Calculations on a Br substitutional on O (Br_O) in ferroelectric lithium tantalate with r²SCAN yield a minimum Br–Li interatomic distance in charge state 0 of 2.27 Å and an off-centre displacement of the Br atom at charge 0 of 0.37 Å.